Simulation summary

Compound  Space group  System  Theory  Remark  Result
Ru8GeSi7  P4/mmm  Sb substituting for Si (site 5 of 5), 7.14% Sb  MGGAC  -  density of states within about 0.4 eV of the Fermi energy 0.191 states/eV per atom
monoclinic MgPbSn2Te4  P2/m  substitutional antimony on the tin site (Sb_Sn) (site 1 of 2), 1/8 substitution  DFT (r2SCAN)  doubtful: the k-mesh, or the interpolation on it, may be too coarse  mean distance between the dopant and its 6 nearest neighbours 3.212 Å